Computed values

[PBE0-D3(BJ)//ωB97X-D3(BJ)] gaseous C2F5CH2OH, name: 2,2,3,3,3-pentafluoro-1-propanol (remark: not checked against measurements): adiabatic electron affinity (the anion is in loosely held pieces) = 0.39 eV, anion vertical detachment energy (the anion is in loosely held pieces) = 4.37 eV
[ωB97M-V//ωB97X-D3(BJ)] gaseous CH2P(O)(OH)2 (remark: not checked against measurements): adiabatic electron affinity = 1.89 eV